the gas-phase reaction Co(C2Me2)(CO)2(NO) → Co(CO)2(NO) + butyne, C2Me2: 2-butyne, butyne: 2-butyne by ωB97M-V//PBE0-D3(BJ) (remark: this method missed its lab check; the functionals disagree widely; spin-contaminated) → bond dissociation enthalpy at 298 K 78.8 kJ/mol, G(products) − G(reactants) at 298 K and 1 bar 29 kJ/mol, G(products) − G(reactants) at 500 K and 1 bar -6 kJ/mol, G(products) − G(reactants) at 700 K and 1 bar -39 kJ/mol
gas-phase reaction LaCp2(NMe2) → LaCp2 + NMe2 by r²SCAN-D4//PBE0-D3(BJ) (remark: not checked against measurements) → bond dissociation enthalpy at 298 K 314.9 kJ/mol
gas-phase reaction Hf(NMe2)4(PH3) → Hf(NMe2)4 + PH3 by r²SCAN-D4//PBE0-D3(BJ) (remark: not checked against measurements) → bond dissociation enthalpy at 298 K 17.6 kJ/mol
gas-phase reaction InCl2(SMe) → InCl2 + SMe by PBE0-D3(BJ) (remark: not checked against measurements) → bond dissociation enthalpy at 298 K 263.0 kJ/mol, molar reaction entropy Δ_rS_m at 298 K and 1 bar 159 J/(mol K)
gas-phase reaction InCl2(NC4H8) → InCl2 + NC4H8, NC4H8: pyrrolidino by CCSD(T)//PBE0-D3(BJ) (remark: not checked against measurements) → bond dissociation enthalpy at 298 K 232.9 kJ/mol
gas-phase reaction GaFCl2 → GaFCl + Cl by PBE0-D3(BJ) (remark: not checked against measurements) → bond dissociation enthalpy at 298 K 395.4 kJ/mol, molar reaction entropy Δ_rS_m at 298 K and 1 bar 139 J/(mol K)
gas-phase reaction Mo(CF3)Cl5 → MoCl5 + CF3 by ωB97M(2)//PBE0-D3(BJ) → bond dissociation enthalpy at 298 K 50.9 kJ/mol
gas-phase reaction Cu(nacnac)(PF3) → Cu(nacnac) + PF3, nacnac: N,N'-dimethyl-2,4-pentanediiminato by CCSD(T)//PBE0-D3(BJ) → bond dissociation enthalpy at 298 K 116.9 kJ/mol
gas-phase reaction MoO2(NH2)2 → MoO2(NH2) + NH2 by ωB97M-V//PBE0-D3(BJ) (remark: not checked against measurements) → bond dissociation enthalpy at 298 K 365.3 kJ/mol, G(products) − G(reactants) at 298 K and 1 bar 315 kJ/mol, G(products) − G(reactants) at 500 K and 1 bar 281 kJ/mol, G(products) − G(reactants) at 700 K and 1 bar 249 kJ/mol
gas-phase reaction ZnCl(OEt) → Zn(OEt) + Cl by CCSD(T)//PBE0-D3(BJ) → bond dissociation enthalpy at 298 K 439.8 kJ/mol
the gas-phase reaction Pt(iPr-fmd)2 → Pt(iPr-fmd) + iPr-fmd, iPr-fmd: N,N'-diisopropylformamidinato by r²SCAN-D4//PBE0-D3(BJ) (remark: not checked against measurements) → bond dissociation enthalpy at 298 K 435.7 kJ/mol
gas-phase reaction GaMeF2 → GaMeF + F by ωB97M-V//PBE0-D3(BJ) (remark: not checked against measurements) → bond dissociation enthalpy at 298 K 531.2 kJ/mol, G(products) − G(reactants) at 298 K and 1 bar 490 kJ/mol, G(products) − G(reactants) at 500 K and 1 bar 461 kJ/mol, G(products) − G(reactants) at 700 K and 1 bar 432 kJ/mol
gas-phase reaction SnCl3(NH2) → SnCl3 + NH2 by ωB97M(2)//PBE0-D3(BJ) (remark: not checked against measurements) → bond dissociation enthalpy at 298 K 307.9 kJ/mol
gas-phase reaction CrO2(NMe2)2 → CrO2(NMe2) + NMe2 by ωB97M-V//PBE0-D3(BJ) (remark: not checked against measurements; unsure, as CCSD(T) disagrees) → bond dissociation enthalpy at 298 K 205.7 kJ/mol, G(products) − G(reactants) at 298 K and 1 bar 147 kJ/mol, G(products) − G(reactants) at 500 K and 1 bar 106 kJ/mol, G(products) − G(reactants) at 700 K and 1 bar 66 kJ/mol
gas-phase reaction InMe2(OH) → InMe2 + OH by CCSD(T)//PBE0-D3(BJ) (remark: not checked against measurements) → bond dissociation enthalpy at 298 K 392.8 kJ/mol
gas-phase reaction ScCl2(OiPr) → ScCl2 + OiPr by PBE0-D3(BJ) (remark: not checked against measurements) → bond dissociation enthalpy at 298 K 477.7 kJ/mol, molar reaction entropy Δ_rS_m at 298 K and 1 bar 159 J/(mol K)
gas-phase reaction TiCl4(OH2) → TiCl4 + H2O by ωB97M-V//PBE0-D3(BJ) (remark: not checked against measurements) → bond dissociation enthalpy at 298 K 31.6 kJ/mol, G(products) − G(reactants) at 298 K and 1 bar -5 kJ/mol, G(products) − G(reactants) at 500 K and 1 bar -30 kJ/mol, G(products) − G(reactants) at 700 K and 1 bar -53 kJ/mol
gas-phase reaction Co(C2H4)(CO)2(NO) → Co(C2H4)(CO)(NO) + CO by r²SCAN-D4//PBE0-D3(BJ) (remark: this method missed its lab check; the functionals disagree widely; the program warned about an electronic state) → bond dissociation enthalpy at 298 K 145.4 kJ/mol
gas-phase reaction SnCl3(NEtMe) → SnCl3 + NEtMe by r²SCAN-D4//PBE0-D3(BJ) (remark: not checked against measurements) → bond dissociation enthalpy at 298 K 215.4 kJ/mol
gas-phase reaction SiF3(hmds) → SiF3 + hmds, hmds: bis(trimethylsilyl)amido by PBE0-D3(BJ) (remark: not checked against measurements) → bond dissociation enthalpy at 298 K 501.7 kJ/mol, molar reaction entropy Δ_rS_m at 298 K and 1 bar 213 J/(mol K)
the gas-phase reaction ScCl3(NMe3) → ScCl3 + NMe3 by ωB97M(2)//PBE0-D3(BJ) (remark: not checked against measurements) → bond dissociation enthalpy at 298 K 184.0 kJ/mol
gas-phase reaction Fe(CO)4(PF3) → Fe(CO)4 + PF3 by PBE0-D3(BJ) (remark: this method missed its lab check; a ground state's spin is unsure) → bond dissociation enthalpy at 298 K 151.8 kJ/mol, molar reaction entropy Δ_rS_m at 298 K and 1 bar 190 J/(mol K)
gas-phase reaction Sc(OEt)3 → Sc(OEt)2 + OEt by CCSD(T)//PBE0-D3(BJ) (remark: not checked against measurements) → bond dissociation enthalpy at 298 K 487.3 kJ/mol
gas-phase reaction Fe(triaz)2 → Fe(triaz) + triaz, triaz: 1,3-diisopropyltriazenido by ωB97M-V//PBE0-D3(BJ) (remark: not checked against measurements; a ground state's spin is unsure) → bond dissociation enthalpy at 298 K 408.2 kJ/mol, G(products) − G(reactants) at 298 K and 1 bar 352 kJ/mol, G(products) − G(reactants) at 500 K and 1 bar 311 kJ/mol, G(products) − G(reactants) at 700 K and 1 bar 270 kJ/mol